Calculated properties

crystal, symmetry, theory, result
monoclinic FKO2Te, Cm, DD-r2SCANH with spin-orbit coupling, difference between the lowest direct and fundamental band gaps (E_dir − Eg) in DD-r2SCANH 0.05 eV
tetragonal CrFeNi2, I4/mmm, r2SCAN meta-GGA, V/N 11 Å³/atom